{"formula": "dinickel boride(110) slab", "sg": "Fm3̄m, No. 225", "case": "no spin", "xc": "DFT (r2SCAN)", "E_vac − EF [eV]": 5.0}
{"formula": "MgNNa(112̄0) slab", "sg": "R3m, No. 160", "xc": "r2SCAN+rVV10", "E_vac − EF [eV]": 3.3}
{"formula": "AlLa₂O₄(102) slab", "sg": "I4/mmm, No. 139", "xc": "DFT (r2SCAN)", "E_vac − EF [eV]": 2.6}
{"formula": "RuTcY(101) slab", "sg": "Imma, No. 74", "xc": "DFT (r2SCAN)", "E_vac − EF [eV]": 2.6}
{"formula": "BNb₆Ta₂(111) slab", "sg": "Cmcm, No. 63", "xc": "DFT (r2SCAN)", "E_vac − EF [eV]": 4.6}
{"formula": "Ru₄ScZr₃(100) slab", "sg": "Im3̄m, No. 229", "xc": "DFT (r2SCAN)", "E_vac − EF [eV]": 3.7}
{"formula": "BOs₃Pa(112̄0) slab", "sg": "P6̄m2, No. 187", "xc": "r2SCAN+rVV10", "E_vac − EF [eV]": 4.4}
{"formula": "C₂Sc₂V(0001) slab", "sg": "P3̄m1, No. 164", "xc": "DFT (r2SCAN)", "E_vac − EF [eV]": 4.4}
{"formula": "AlMo₂Tc₃W(107) slab", "sg": "P4/mmm, No. 123", "xc": "DFT-PBEsol", "E_vac − EF [eV]": 4.8}
{"formula": "Y4Ni3ZrO14", "sg": "R-3m", "case": "(11-20) surface, no spin", "xc": "r2SCAN+U", "E_vac − EF [eV]": 4.8}
{"formula": "GeMoSi₃Ti(110) slab", "sg": "P4mm, No. 99", "xc": "DFT (r2SCAN)", "E_vac − EF [eV]": 4.1}
{"formula": "B₂Ta₃W₄(151) slab", "sg": "Cmmm, No. 65", "xc": "DFT (r2SCAN)", "E_vac − EF [eV]": 4.2}
{"formula": "C₂TiW(101̄4) slab", "sg": "R3̄m, No. 166", "xc": "DFT-PBEsol", "E_vac − EF [eV]": 4.5}
{"formula": "CoNiSi4", "sg": "P4/mmm", "case": "(112) surface, no spin", "xc": "DFT (r2SCAN)", "E_vac − EF [eV]": 5.0}
{"formula": "Sc3Se4", "sg": "Cmmm", "case": "(010) surface", "xc": "DFT (r2SCAN)", "E_vac − EF [eV]": 4.2}
{"formula": "HgPbSc(110) slab", "sg": "F4̄3m, No. 216", "xc": "DFT (r2SCAN)", "E_vac − EF [eV]": 4.2}